## SiMe3(NEt2) adsorbed on amorphous SiO2 with 4.1 OH per nm², coverage 0.69 per nm², intact
RPBE-D3//r²SCAN+rVV10 results
remark: the same calculation in r2SCAN+rVV10 missed its lab check; one small patch, and a learned potential made the glass; the surface is metastable, as it has a lower form; at best metastable, as a reacted form is lower in r2SCAN+rVV10
binding energy to the surface (negative if bound): -1.08 eV